DFT results

hexagonal La2O3 (space group P-3m1), Al on La's site next to N on O's site, in its lowest form at each charge by DD-r2SCAN (remark: the supercell may bias an open shell's anisotropy; not checked against measurements) → lowest eigenvalue of the elastic dipole tensor in charge state +4, with the Fermi level at the VBM (positive for lattice expansion) -0.1 eV, middle of the three eigenvalues of the elastic dipole P, charge state q = +4, Fermi level pinned at the VBM, P > 0 for expansion 4.6 eV, P_max(q = +4, EF = E_VBM), largest eigenvalue of the elastic dipole tensor (positive = expansion) 14.0 eV
monoclinic zirconium dioxide (space group P2_1/c), N-Ta pair (N_O–Ta_Zr), minimum-energy configuration at every charge state by DD-r2SCAN (remark: not checked against measurements) → lowest eigenvalue of the elastic dipole tensor in charge state 0 (positive for lattice expansion) -6.3 eV, second-largest principal component of the elastic dipole tensor for charge state 0 (positive if the defect expands the lattice) -3.6 eV, largest principal value of the elastic dipole tensor in charge state 0 (positive for lattice expansion) -2.1 eV
sapphire (aluminum oxide), Si-Si pair (Si_Al–Si_Al), minimum-energy configuration at every charge state by hybrid DFT (HSE06) (remark: not checked against measurements) → lowest eigenvalue of the elastic dipole tensor in charge state -2, with the Fermi level at the VBM (positive for lattice expansion) 20.2 eV, middle of the three eigenvalues of the elastic dipole P, charge state q = -2, Fermi level pinned at the VBM, P > 0 for expansion 42.5 eV, P_max(q = -2, EF = E_VBM), largest eigenvalue of the elastic dipole tensor (positive = expansion) 42.5 eV
4H-silicon carbide, Mg-H pair (Mg_Si–H_i), minimum-energy configuration at every charge state by DD-r2SCAN (remark: not checked against measurements) → lowest eigenvalue of the elastic dipole tensor in charge state -1, with the Fermi level at the VBM (positive for lattice expansion) 11.1 eV, middle of the three eigenvalues of the elastic dipole P, charge state q = -1, Fermi level pinned at the VBM, P > 0 for expansion 15.4 eV, P_max(q = -1, EF = E_VBM), largest eigenvalue of the elastic dipole tensor (positive = expansion) 18.1 eV
periclase (magnesium oxide), Li-Sc pair (Li_Mg–Sc_Mg), minimum-energy configuration at every charge state by DFT (r2SCAN) (remark: not checked against measurements) → lowest eigenvalue of the elastic dipole tensor in charge state 0 (positive for lattice expansion) 2.8 eV, second-largest principal component of the elastic dipole tensor for charge state 0 (positive if the defect expands the lattice) 3.2 eV, largest principal value of the elastic dipole tensor in charge state 0 (positive for lattice expansion) 3.5 eV
wurtzite gallium nitride, Mn-H pair (Mn_Ga–H_i), minimum-energy configuration at every charge state by DD-r2SCAN (remark: not checked against measurements) → lowest eigenvalue of the elastic dipole tensor in charge state +1, with the Fermi level at the VBM (positive for lattice expansion) 5.2 eV, middle of the three eigenvalues of the elastic dipole P, charge state q = +1, Fermi level pinned at the VBM, P > 0 for expansion 10.7 eV, P_max(q = +1, EF = E_VBM), largest eigenvalue of the elastic dipole tensor (positive = expansion) 12.9 eV
zinc-blende gallium arsenide (space group F-43m), W replacing Ga (W_Ga), minimum-energy configuration at every charge state by hybrid DFT (HSE06) (remark: the spin is unsure) → lowest eigenvalue of the elastic dipole tensor in charge state 0 (positive for lattice expansion) 0.9 eV, second-largest principal component of the elastic dipole tensor for charge state 0 (positive if the defect expands the lattice) 0.9 eV, largest principal value of the elastic dipole tensor in charge state 0 (positive for lattice expansion) 2.1 eV
monoclinic hafnia, Ba-Cu pair (Ba_Hf–Cu_i), minimum-energy configuration at every charge state by hybrid DFT (HSE06) (remark: not checked against measurements) → lowest eigenvalue of the elastic dipole tensor in charge state -1, with the Fermi level at the VBM (positive for lattice expansion) 21.9 eV, middle of the three eigenvalues of the elastic dipole P, charge state q = -1, Fermi level pinned at the VBM, P > 0 for expansion 31.9 eV, P_max(q = -1, EF = E_VBM), largest eigenvalue of the elastic dipole tensor (positive = expansion) 43.7 eV
cubic Y2O3 (space group Ia-3), vanadium (V, which isn't a vacancy) on Y's site, in its lowest form at each charge by DFT (r2SCAN) (remark: the supercell may bias an open shell's anisotropy; not checked against measurements) → lowest eigenvalue of the elastic dipole tensor in charge state -1, with the Fermi level at the VBM (positive for lattice expansion) -6.0 eV, middle of the three eigenvalues of the elastic dipole P, charge state q = -1, Fermi level pinned at the VBM, P > 0 for expansion -6.0 eV, P_max(q = -1, EF = E_VBM), largest eigenvalue of the elastic dipole tensor (positive = expansion) -3.0 eV
wurtzite aluminum nitride, Zr-N pair (Zr_Al–N_i), minimum-energy configuration at every charge state by hybrid DFT (HSE06) (remark: not checked against measurements) → lowest eigenvalue of the elastic dipole tensor in charge state +1, with the Fermi level at the VBM (positive for lattice expansion) 20.3 eV, middle of the three eigenvalues of the elastic dipole P, charge state q = +1, Fermi level pinned at the VBM, P > 0 for expansion 21.4 eV, P_max(q = +1, EF = E_VBM), largest eigenvalue of the elastic dipole tensor (positive = expansion) 30.7 eV
wurtzite beryllium oxide (space group P6_3mc), interstitial Ni (Ni_i), in the lowest-energy configuration along its migration path by hybrid DFT (HSE06) (remark: a rival form or path lies close; not checked against measurements) → lowest eigenvalue of the elastic dipole tensor in charge state 0 (positive for lattice expansion) 18.4 eV, second-largest principal component of the elastic dipole tensor for charge state 0 (positive if the defect expands the lattice) 26.2 eV, largest principal value of the elastic dipole tensor in charge state 0 (positive for lattice expansion) 27.7 eV
rutile germania (space group P4_2/mnm), interstitial Ta (Ta_i), in the lowest-energy configuration along its migration path by DFT (r2SCAN) (remark: a rival form or path lies close; not checked against measurements) → lowest eigenvalue of the elastic dipole tensor in charge state +3, with the Fermi level at the VBM (positive for lattice expansion) 41.5 eV, middle of the three eigenvalues of the elastic dipole P, charge state q = +3, Fermi level pinned at the VBM, P > 0 for expansion 53.5 eV, P_max(q = +3, EF = E_VBM), largest eigenvalue of the elastic dipole tensor (positive = expansion) 56.4 eV